Sr2BiTaO6 [No. 87] | HSE06 | calculated band gap: 3.72 eV